MoOBr2 on Si-terminated Mo3Si(110) / r2SCAN+rVV10//rev-vdW-DF2 (remark: the same calculation in rev-vdW-DF2 missed its lab check on binding energies) / adsorption Gibbs free energy ΔG_ads(T, p) at T = 200 °C and p = 10 Pa, harmonic approximation: -2.61 eV / adsorption Gibbs free energy ΔG_ads(T, p) at T = 300 °C and p = 10 Pa, harmonic approximation: -2.31 eV / adsorption Gibbs free energy ΔG_ads(T, p) at T = 400 °C and p = 10 Pa, harmonic approximation: -2.01 eV